bare Cu(100), ordered monolayer of the amine C8H19N (R-NH2 → RNH2*, R = octyl), 5.26 molecules per nm², 2 per cell by rev-vdW-DF2 (remark: not checked against measurements) → monolayer formation energy per molecule from the uncoated substrate and the vapor (negative values favorable) -1.21 eV, monolayer formation energy per unit area from the uncoated surface and the gas (negative if favourable) -6.3 eV/nm², WF of the uncoated surface 4.81 eV